DFT results

Formula; Space group; System; Method; Remark; Result; experiment
ice VIII (H2O); I41/amd; +0.5% biaxial strain in the (001) plane; GW (G₀W₀@PBE); -; computed E_gap 8.59 eV; unstrained H2O (ice, P63/mmc): optical gap 7.4 eV (ultraviolet absorption edge)
TaNbRu5Pt; Pmm2; -; DFT (PBE); -; D(E) averaged from about 0.2 eV below to about 0.2 eV above E_F 0.962 states/eV per atom; -
Al3BN4; P-43m; -; r2SCAN+D3(BJ); -; mean atomic volume 9.2 A^3/atom; -
Ru2PtNi; P2/m; -; DFT (PBE); -; mean Ru-site bond distance (CN = 12) 2.680 angstrom; -
Ge2N2O; Cmc21; ε_biax = -3.6% in the (100) plane, all other strains zero; DFT (PBEsol); -; average in-plane normal stress (+ tensile, − compressive) -6.640 GPa; -
RhCo2Ag; P3m1; -; SCAN; -; computed E_gap 0.00 eV; -
ScHS2; Cmc21; +0.5% equibiaxial strain in (010); DFT (LDA); -; computed lowest direct band-gap energy E_dir 1.532 eV; -
LiScFe2O4; P4/mmm; -; DFT (PBE); -; "unit-cell edge length a 3.759 angstrom; cell parameter along the c axis 5.793 angstrom; ρ 4.616 g/cc; mean NN distance 2.004 angstrom"; -
C (carbon); Fd-3m; +2% equibiaxial strain in (001); AIREBO (force field); without LO-TO splitting; highest-frequency Γ mode without LO–TO splitting 1589 cm^-1; unstrained C (diamond, Fd-3m): highest zone-centre phonon 1332 cm⁻¹ (single crystal, Raman)
Pb2NiF6; Cmce; -; PBE+U; -; formation enthalpy -2.51 eV per atom; -
Cr2VWMn4; R-3m; ε_biax = +2.25% in the (0001) plane, all other strains zero; revPBE; -; D(E) averaged from about 0.2 eV below to about 0.2 eV above E_F 1.383 states/eV per atom; -
MoSn3S8; R-3m; +1.2% equibiaxial strain in (0001); DFT (PBE); -; mean atomic volume 24.4 A^3/atom; -